Calculated properties

## MgO (magnesium oxide) (Fm-3m), pair made of Ti on the Mg site and H in an interstitial position, charge 0, spin 1/2, about Cs symmetry, nucleus: Mg with 1 H at 1.84 Å and 6 O at 2.09 to 2.26 Å, 2.87 Å from the atom with the most spin, mean of 2 alike
r2SCAN on HSE06 geometries results
quadrupole coupling eQVzz/h of ²⁵Mg: -3.16 MHz
net spin on the atom (in its Voronoi cell): 0.004 electrons

## wurtzite GaN (P63mc), Ca on Ga's site next to Mg on Ga's site, charge -1, spin 1/2, about Cs symmetry, nucleus: Mg with 4 N at 2.01 to 2.09 Å, part of the defect, 2.09 Å from the atom with the most spin
HSE results
quadrupole coupling eQVzz/h of ²⁵Mg: 10.8 MHz
field-gradient asymmetry η: 0.14
net spin on the atom (in its Voronoi cell): 0.000 electrons
net s spin on the atom (in its PAW sphere): -0.001 electrons
net p spin on the atom (in its PAW sphere): -0.001 electrons
net d spin on the atom (in its PAW sphere): 0.001 electrons